evGW@r²SCAN predicts that Ba3ZnSe4 [R-3c] (+1.6% uniaxial strain along [0001]) has a strong optical absorption onset E_onset at 10 μm⁻¹ of 3.934 eV, a reflectance at 589 nm of 15.15 %, a n(589 nm) of 2.274, an extinction coefficient at 589 nm of 0.000, a n(193 nm) of 2.800 and an extinction coefficient at 193 nm of 1.478.
DFT (r2SCAN) gives Ag₂MgSiSeTe₃ [Cm, monoclinic] a calculated minimum direct energy gap of 0.954 eV.
DFT (PBEsol) gives ScCr₂AlO₆ [R3, rhombohedral] (+1.6% strain applied along the [0001] axis) a mean lateral strain ε_lat of -0.457 %.
PET-OMat-S (machine-learned potential) predicts that InAl2NP2 [P3m1] has a single-crystal elastic constant C44 of 33.06 GPa, a Poisson's ratio (Voigt–Reuss–Hill average) of 0.336, a Vickers hardness predicted by an empirical model of 4.647 GPa, a longitudinal sound speed in the polycrystalline material of 5.886 km/s, a transverse acoustic velocity vT in polycrystalline form of 2.926 km/s and a θD from the mean sound velocity of 367.4 K.
rVV10 predicts that C₃₀H₁₂S₄ [P-1, triclinic] has an isotropic shear modulus μ (Hill approximation) of 2.82 GPa, an aggregate Young's modulus Y (VRH) of 7.82 GPa and a Poisson's ratio (Voigt–Reuss–Hill average) of 0.387.
MGGAC gives Ti2Fe3Al [P4/mmm] (on the lattice of V2Fe3Al) (remark: doubtful: the average over energy may be far from the value at the Fermi level itself, and can even change the other way) a density of states within about 0.2 eV of the Fermi energy of 0.509 states/eV per atom.
mBEEF predicts that SnSeS [P4/mbm] has a volume per atom of 24 Å^3/atom.
hybrid DFT (HSE06) predicts that Al₇P₄Sb₃ [R3, rhombohedral] (ε_biax = -1% in the (11-20) plane) has a calculated minimum direct energy gap of 2.167 eV, a direction-averaged hole mass mh (harmonic mean) of 0.337 mₑ, a strain-induced change in total energy of 2.320 meV per atom and an average in-plane stress (tensile positive) of -1.539 GPa.
DFT (PBEsol) gives MgCd₅S₃Te₃ [P3m1, trigonal] an isotropic shear modulus μ (Hill approximation) of 13.64 GPa, an aggregate Young's modulus Y (VRH) of 37.34 GPa, a single-crystal elastic constant C11 of 66.00 GPa, a single-crystal elastic constant C12 of 39.63 GPa, a single-crystal elastic constant C13 of 34.09 GPa and a single-crystal elastic constant C33 of 78.73 GPa.
PET-OMat-S (machine-learned potential) predicts that CaTiMnP₂ [I-4m2, tetragonal] (remark: doubtful: it relaxed to a cell whose proportions differ from the given one's by over 8%) has a bulk modulus K of 61 GPa.
TASK gives GaSe₂ [P1, triclinic] a CBM effective mass of 0.30 mₑ.
r²SCAN+D3(BJ) gives zirconium ditelluride [P6₃mc, hexagonal] (ε = +3.6% along [11-20], all other strain components zero) a nearest-neighbor distance averaged over all atoms of 2.904 Å.